Computed values

optB88-vdW run on trigonal Sc3TiSn2N2 (P3m1) finished: electronic DOS in a window of about ±0.2 eV centered on the Fermi energy = 0.412 states/eV per atom
LDA run on tetragonal YCuTl5 (P4/mmm) finished: electronic DOS in a window of about ±0.2 eV centered on the Fermi energy = 0.534 states/eV per atom
OFR2 run on orthorhombic BaCu4As2 (Cmmm), pressure: 10 GPa finished: electronic DOS in a window of about ±0.2 eV centered on the Fermi energy = 0.365 states/eV per atom
r2SCAN run on TiTaP (Pmmn), on the lattice of TiVP finished: electronic DOS in a window of about ±0.2 eV centered on the Fermi energy = 0.444 states/eV per atom
HSE06 run on monoclinic ordered Ta0.5Nb0.5 (P2_1/m) finished: electronic DOS in a window of about ±0.2 eV centered on the Fermi energy = 1.044 states/eV per atom, average vF = 4.607 10⁵ m/s
HSE12s run on VCrB2 (Amm2) finished: electronic DOS in a window of about ±0.2 eV centered on the Fermi energy = 0.319 states/eV per atom, average vF = 5.087 10⁵ m/s
LDA (VWN) run on rock-salt TaC (Fm-3m) finished: electronic DOS in a window of about ±0.2 eV centered on the Fermi energy = 0.318 states/eV per atom, average vF = 9.361 10⁵ m/s
PBEsol run on orthorhombic Sc3Sb2Se (Immm) finished: electronic DOS in a window of about ±0.2 eV centered on the Fermi energy = 0.373 states/eV per atom
mBEEF run on ScPd5Sb (P4/mmm) finished: electronic DOS in a window of about ±0.2 eV centered on the Fermi energy = 0.191 states/eV per atom
SCAN run on TiNbCAs (P-6m2) finished: electronic DOS in a window of about ±0.2 eV centered on the Fermi energy = 0.263 states/eV per atom
r²SCAN+rVV10 run on orthorhombic W3VCN (Imm2), biaxial ε∥ = -3%, (010) plane finished: electronic DOS in a window of about ±0.2 eV centered on the Fermi energy = 0.363 states/eV per atom
r²SCAN+SOC run on Zr8AlIn (P4/m) finished: electronic DOS in a window of about ±0.2 eV centered on the Fermi energy = 1.002 states/eV per atom
rVV10 run on hexagonal MoTaSe4 (P-6m2) finished: electronic DOS in a window of about ±0.2 eV centered on the Fermi energy = 0.459 states/eV per atom, Hill-averaged shear modulus GH = 25.97 GPa, Young's modulus (Voigt–Reuss–Hill average) = 66.14 GPa, C11 = 150.4 GPa, C12 = 46.61 GPa, C13 = 12.60 GPa
PBEsol run on Ti2Zn2C (R-3m) finished: electronic DOS in a window of about ±0.2 eV centered on the Fermi energy = 0.397 states/eV per atom, Hill-averaged shear modulus GH = 45.28 GPa, Young's modulus (Voigt–Reuss–Hill average) = 120.3 GPa, C11 = 233.1 GPa, C12 = 75.34 GPa, C13 = 63.80 GPa
HSE06 run on tetragonal NbAuIn2 (P4/mmm), cell parameters taken from NbCuIn2 finished: electronic DOS in a window of about ±0.2 eV centered on the Fermi energy = 0.203 states/eV per atom, average vF = 7.577 10⁵ m/s
vdW-DF3-opt1 run on Zr2GaC (R-3m) finished: electronic DOS in a window of about ±0.2 eV centered on the Fermi energy = 0.357 states/eV per atom, average vF = 4.997 10⁵ m/s
HSE06 run on cubic YRhCuZn (F-43m), cell parameters taken from YRhPdZn finished: electronic DOS in a window of about ±0.2 eV centered on the Fermi energy = 0.459 states/eV per atom, average vF = 6.605 10⁵ m/s
LAK run on tetragonal HfPdZnSi2 (I-4m2) finished: electronic DOS in a window of about ±0.2 eV centered on the Fermi energy = 0.220 states/eV per atom
WC run on TaNi4Cu (F-43m) finished: electronic DOS in a window of about ±0.2 eV centered on the Fermi energy = 0.676 states/eV per atom
MS0 run on Ta3NbCo2 (Fmm2) finished: electronic DOS in a window of about ±0.2 eV centered on the Fermi energy = 0.835 states/eV per atom
LDA run on trigonal Nb4W3Mo2 (P-3m1) finished: electronic DOS in a window of about ±0.2 eV centered on the Fermi energy = 0.514 states/eV per atom
r²SCAN+SOC run on cubic ScNi4Au (F-43m), uniaxially strained by +3.6% along [111], zero transverse strain finished: electronic DOS in a window of about ±0.2 eV centered on the Fermi energy = 0.987 states/eV per atom, elastic strain energy = 14.26 meV atom⁻¹, uniaxial stress (tension positive) = 9.639 GPa
PBEsol run on tetragonal Zn4SnTe5 (I4/mmm) finished: electronic DOS in a window of about ±0.2 eV centered on the Fermi energy = 0.321 states/eV per atom
HSE06 run on Heusler MnCo2Sn, applied [110]–[001] shear of +1.12% finished: electronic DOS in a window of about ±0.2 eV centered on the Fermi energy = 0.579 states/eV per atom, spin polarization around the Fermi energy = -61.47 %, maximum spin magnetic moment on a single atom = 4.089 Bohr magnetons [experimental value: unstrained MnCo2Sn (L2_1, Fm-3m): ordered moment 3.6 μB (for Mn)]
rSCAN run on MgScCu2 (Fm-3m) finished: electronic DOS in a window of about ±0.2 eV centered on the Fermi energy = 0.622 states/eV per atom, average vF = 5.387 10⁵ m/s
LDA run on tetragonal MgVPb (P4/nmm), pressure: 4 GPa finished: electronic DOS in a window of about ±0.2 eV centered on the Fermi energy = 0.570 states/eV per atom
PBEsol run on orthorhombic HfTi2Sn (Pmmm) finished: electronic DOS in a window of about ±0.2 eV centered on the Fermi energy = 1.103 states/eV per atom, average vF = 2.656 10⁵ m/s, Hill-averaged shear modulus GH = 57.31 GPa, Young's modulus (Voigt–Reuss–Hill average) = 147.8 GPa, direction-averaged ωp = 3.884 eV, ⟨ρλ⟩ (orientational average) = 11.05 10⁻¹⁶ Ω m²
r2SCAN run on cubic Co3PtN (Pm-3m), biaxial ε∥ = +2%, (001) plane finished: electronic DOS in a window of about ±0.2 eV centered on the Fermi energy = 0.748 states/eV per atom, spin polarization around the Fermi energy = -78.55 %, maximum spin magnetic moment on a single atom = 1.810 Bohr magnetons, elastic strain energy = 10.59 meV atom⁻¹, mean biaxial stress (tension positive) = 7.447 GPa
rev-vdW-DF2 run on orthorhombic NbV2Si6 (C222) finished: electronic DOS in a window of about ±0.2 eV centered on the Fermi energy = 0.494 states/eV per atom
PBEsol run on orthorhombic ZrGe (Cmcm), biaxial ε∥ = -1.5%, (001) plane finished: electronic DOS in a window of about ±0.2 eV centered on the Fermi energy = 0.324 states/eV per atom, average vF = 4.328 10⁵ m/s, elastic strain energy = 6.253 meV atom⁻¹, mean biaxial stress (tension positive) = -3.679 GPa
SG4 run on orthorhombic Ti2Mo2CN (Imm2) finished: electronic DOS in a window of about ±0.2 eV centered on the Fermi energy = 0.741 states/eV per atom
PBEsol run on orthorhombic MnPtNi4 (Cmmm) finished: electronic DOS in a window of about ±0.2 eV centered on the Fermi energy = 1.038 states/eV per atom, spin polarization around the Fermi energy = -32.17 %, Hill-averaged shear modulus GH = 105.2 GPa, Young's modulus (Voigt–Reuss–Hill average) = 271.9 GPa, maximum spin magnetic moment on a single atom = 3.270 Bohr magnetons, Poisson's ratio (Voigt–Reuss–Hill average) = 0.293